r2SCAN predicts that a Ga atom (bonded to 4 O; 2.11 Å from the defect) at an O vacancy holding one H (charge -1; as H on metal; the missing O was bonded to 1 In, 2 Ga and 1 Zn; nearest metals Ga at 1.8 Å, Ga at 2.1 Å, In at 2.3 Å, Zn at 2.4 Å and In at 3.7 Å) in amorphous InGaZnO4 (remark: such values missed their lab check; a learned potential made the glass; metals trap two of the electrons, and in HSE06 such forms are almost never as stable as charge +1) has a ⁷¹Ga quadrupole coupling C_Q (eQV_zz/h) of 36.2 MHz and an EFG tensor asymmetry of 0.16.
PBEsol on rescaled r2SCAN geometries predicts that a suspended 0.82 nm diameter [001]-oriented nanowire of TiSi (space group Pnma, No. 62) (18 atoms/cell, cell formula Ti9Si9, 300 K, I ∥ wire axis) (remark: not checked against measurements; very sensitive to the Fermi level) has a ballistic conductance at E − EF = -0.2 eV of 2.48 G₀, a ballistic conductance at E − EF = -0.1 eV of 3.04 G₀, a ballistic conductance at E − EF = +0.1 eV of 2.60 G₀ and a ballistic conductance at E − EF = +0.2 eV of 3.90 G₀.
binary-encounter-Bethe (BEB) theory on Hartree-Fock orbitals with an ωB97M-V threshold predicts that gaseous BCl2(dmae) (name: dichloro(2-dimethylaminoethoxy)borane) (remark: not checked against measurements) has a total ionization cross section at an incident electron energy of 10 eV of 0.0270 Å², a total ionization cross section at an incident electron energy of 12 eV of 0.454 Å², a total ionization cross section at an incident electron energy of 15 eV of 2.21 Å², a total ionization cross section at an incident electron energy of 20 eV of 6.41 Å², a total ionization cross section at an incident electron energy of 30 eV of 13.2 Å² and a total ionization cross section at an incident electron energy of 50 eV of 19.3 Å².
RPBE on r2SCAN geometries gives a vacancy of Ru in amorphous Ru37Ta37N26 (mean over sites) (remark: not checked against measurements; a learned potential made the glass; only 2 sites gave a value; sites were chosen for an easy hop of the host's atom) an activation barrier for an adjacent Ru atom to fill the vacancy of 1.35 eV.
r2SCAN predicts that a B(i) center in c-Si (N↑ − N↓ equivalent to 0 μB at q = +1 and 1 μB at q = 0) (remark: one charge is never the lowest (negative U); such values missed their lab check) has a ΔE_rel at q = +1, initial geometry q = 0 of 0.64 eV, an electron–phonon coupling strength (Huang–Rhys factor) in charge state +1, from the geometry of charge state 0 of 22, an effective vibrational energy ħΩ of the charge +1 state along the +1/0 configuration coordinate of 29 meV and an effective vibrational energy ħΩ of the charge 0 state along the +1/0 configuration coordinate of 21 meV.
r2SCAN gives an O atom (bonded to 3 In; 2.68 Å from the defect) at an O vacancy holding one H (charge +1; as H on metal; the missing O was bonded to 4 In; nearest metals In at 2.2 Å, In at 2.3 Å, In at 2.4 Å, In at 2.5 Å and In at 3.7 Å) in amorphous In-Ga oxide (In:Ga = 1:1) (remark: such values missed their lab check; a learned potential made the glass) a ¹⁷O quadrupolar coupling constant C_Q of 4.54 MHz and an EFG tensor asymmetry of 0.50.
transition-state theory on optB88-vdW//r2SCAN+rVV10 gives the reaction [C5H8O2]H* + RuO4 → [C5H8O2]ORuO2(OH)* at a full inhibitor layer of pivalic acid (bound by tBuCOOH + OH* → C5H9O2* + H2O; 2.8 per nm²), less one molecule per cell, on amorphous SiO2 with 4.1×10¹⁴ OH/cm² (in-plane cell area 1.45 nm², pressure of the gas 10 Pa) (remark: not checked against measurements; one patch of a glass that a learned potential made; the slab has a lower form; with estimated vibrations) a log₁₀ of the net reaction rate per surface site (s⁻¹) at 150 °C, side reactions ignored of -7.9, a log₁₀ of the net reaction rate per surface site (s⁻¹) at 250 °C, side reactions ignored of -6.3 and a log₁₀ of the net reaction rate per surface site (s⁻¹) at 350 °C, side reactions ignored of -5.1.
rev-vdW-DF2 gives *SiFI → *SiF + *I on CoSi2(111) (Si-terminated) (remark: not checked against measurements) a reaction energy with each species adsorbed separately of -0.36 eV.
PBEsol predicts that a single adsorbed Mo atom on Mo(110) surface-alloyed with Ir to 25% of the top layer (remark: the same calculation in r2SCAN+rVV10 missed its lab check on metal adatoms; the added element's arrangement is assumed) has an adatom adsorption energy E_ads (gas-phase atom as zero, negative if bound) of -6.192 eV.
ωB97X-D3(BJ) predicts that ReCl5 + AlH3 → ReHCl4 + AlH2Cl (gas-phase ligand exchange) has a length of the first reactant's rhenium–chlorine bond undergoing reaction of 2.29 Å, a Mayer bond order of the reacting Re-Cl bond in the first reactant of 1.04, a q(Re) (Hirshfeld, reactant 1) of 0.46 e, a second reactant's reacting Al–H bond length of 1.59 Å, a second-reactant Mayer bond order for the Al–H bond that undergoes reaction of 0.95 and a net atomic charge of Al in the second reactant from Hirshfeld analysis of 0.49 e.
DD-r2SCAN predicts that interstitial W in α-Al2O3 (space group R-3c) (in its lowest form at each charge) (remark: not checked against measurements) has a defect relaxation volume in charge state +1 at EF = E_VBM of 19.3 Å^3 and a relaxation volume for q = +1, EF at the CBM of 27.3 Å^3.
r2SCAN predicts that Ge dissolved interstitially in low-k organosilicate glass (SiCOH) with two CH3 groups for every three Si (EF = Eg/2 above the VBM) (remark: not checked against measurements; the glass is a bond-switching model; no lower charge was tried) has a minimum-energy charge state q of 0.00 e.
PBEsol ΔSCF on r2SCAN geometries predicts that the O(As)-H(i) associate in zinc blende GaAs (space group F-43m, No. 216) (charge +2, atom: As with 4 Ga at 2.40 to 2.51 Å, 3.0 Å from the defect) (remark: such values missed their lab check; one k-point can split like atoms by about 0.3 eV) has an As 3d XPS chemical shift relative to the defect-free host of 0.58 eV.
LC-ωPBE-D3(BJ)/SMD//B3LYP-D4 predicts that Si–O bond rupture in Si(OH)3-OH on reaction with HF in aqueous medium (plus 2 explicit H2O, etchant conc. 1 M, proceeding associatively on a path other than the lowest found) (remark: this method missed its lab check) has a Δ‡G at 25 °C (greatest increase from the reactants or any preceding local minimum) of 73.4 kJ mol⁻¹.
LAK on r2SCAN geometries predicts that a Ga atom (bonded to 5 O at 1.82 to 2.10 Å) in amorphous indium gallium zinc oxide with an atomic ratio of In:Ga:Zn = 1:2:1 (quenched, defect-free, sample ID 1) (remark: such values missed their lab check; a learned potential made the glass) has a ⁷¹Ga quadrupole coupling C_Q (eQV_zz/h) of -19.2 MHz.
HSE06 gives a Si vacancy with added 2 H near the interface of SiO2 on 4H-SiC(11-20) (2.3 Å into the 4H-SiC from interface 1) (remark: one site in one model; not checked against measurements) a binding energy of 2 H relative to free atoms (positive = bound), in charge state -2 before and after of 8.49 eV and a binding energy (positive if bound) relative to 2 free H atoms (Fermi level at the CBM of 4H-SiC) of 8.45 eV.
HSE06 predicts that an O(i) center in 4H-SiC (4H polytype, charge -1, spin 1/2, about Cs symmetry, nucleus: Si with 1 O at 1.63 Å and 3 C at 1.86 to 1.88 Å, with the most spin) (remark: this charge is never the stable one; probably depends on the cell's size; the isotropic part lacks core polarization) has a weakest principal silicon-29 hyperfine coupling of -93.2 MHz, a ²⁹Si hyperfine parameter A2 (principal values ordered by magnitude) of -93.6 MHz and a largest-magnitude principal value of the ²⁹Si hyperfine tensor of -150 MHz.
r2SCAN predicts that a Zn atom (bonded to 4 O; 3.72 Å from the defect) at interstitial H (charge -1; as H on metal; nearest metals In at 1.8 Å, Zn at 1.9 Å, In at 2.3 Å, Ga at 2.5 Å and Zn at 3.4 Å) in amorphous indium gallium zinc oxide with an atomic ratio of In:Ga:Zn = 5:1:3 (remark: such values missed their lab check; a learned potential made the glass; usually not the lowest form at this charge) has a ⁶⁷Zn quadrupolar coupling constant C_Q of 9.7 MHz and an EFG tensor asymmetry of 0.89.
LAK + Boltzmann transport with a constant mean free path predicts that CaPd2Si2 (space group I4/mmm, No. 139) (cell and coordinates from the r²SCAN meta-GGA) (remark: the same calculation in r2SCAN missed its lab check; a component's sign depends on the scattering that is assumed) has a weak-field ordinary Hall coefficient at 295 K with the magnetic field along the a axis of 0.477 ×10⁻¹⁰ m³/C, a low-field ordinary RH (295 K, H ∥ c) of 0.539 ×10⁻¹⁰ m³/C and an ordinary Hall coefficient R0 in the weak-field limit at 295 K, averaged over directions (negative for electron-like carriers) of 0.497 ×10⁻¹⁰ m³/C.
transition-state theory on optB88-vdW//r2SCAN+rVV10 predicts that the reaction RuO4 → RuO3* + O* at a full inhibitor layer of aniline (bound by aniline → C6H6N* + ½ H2; 1.9 per nm²) on bare (0001) face of ruthenium (in-plane cell area 1.57 nm², pressure of the gas 10 Pa) (remark: not checked against measurements; an upper limit; with estimated vibrations) has a log₁₀ of the net reaction rate per surface site (s⁻¹) at 150 °C, side reactions ignored of 4.3, a log₁₀ of the net reaction rate per surface site (s⁻¹) at 250 °C, side reactions ignored of 4.3 and a log₁₀ of the net reaction rate per surface site (s⁻¹) at 350 °C, side reactions ignored of 4.2.
a collision-limit estimate on CCSD(T)//PBE0-D3(BJ) predicts that the gas-phase reaction Si(iBu)Cl3 → SiCl3 + iBu (remark: not checked against measurements) has a log10 of an upper bound on the high-pressure rate constant in s⁻¹ at 200 °C of -22.0, a log10 of an upper bound on the high-pressure rate constant in s⁻¹ at 300 °C of -14.6 and a log10 of an upper bound on the high-pressure rate constant in s⁻¹ at 400 °C of -9.4.
HSE06 on r2SCAN geometries gives a Zn atom (bonded to 4 O; 2.69 Å from the defect) at interstitial H (charge +1; as a hydroxyl; nearest metals Zn at 2.4 Å, Zn at 2.5 Å, Zn at 2.7 Å, Ga at 2.9 Å and In at 2.9 Å) in amorphous indium gallium zinc oxide with an atomic ratio of In:Ga:Zn = 1:3:6 (remark: such values missed their lab check; a learned potential made the glass; the sign means little, as η is near 1) a ⁶⁷Zn quadrupolar coupling constant C_Q of 13.0 MHz.
r2SCAN ΔSCF on r2SCAN+rVV10 geometries predicts that a Si atom (in H9NSi3; bonded to 2 H and N, and to N of the surface) of reacted trisilylamine (rearranged) on bare TiN(100) (coverage 0.86 per nm²) (remark: not checked against measurements; other products may be lower) has a Si 2p3/2 binding energy shift relative to Si bonded to 3 H and N in gas-phase SiH3(NSi2H6), with the work function of the adsorbate-free surface added of -2.55 eV, an initial-state part of the Si 2p3/2 shift (relative to Si bonded to 3 H and N in gaseous SiH3(NSi2H6), after adding the adsorbate-free surface's work function) of -0.04 eV and a final-state (screening) part of the Si 2p3/2 shift (relative to Si bonded to 3 H and N in gaseous SiH3(NSi2H6), after adding the adsorbate-free surface's work function) of -2.51 eV.
PBE0-D3(BJ) gives gaseous [VCl4]2 (remark: a ground state's spin is unsure) a magnitude of the dipole moment of 0.03 D, an energy of the highest-lying occupied molecular orbital of -8.09 eV, a calculated HOMO-LUMO separation of 3.27 eV, a zero-point energy (ZPE) of 30.8 kJ mol⁻¹, a standard entropy S° at 298 K of 579 J/(mol K) and a harmonic wavenumber of the strongest infrared band of 491 cm-1.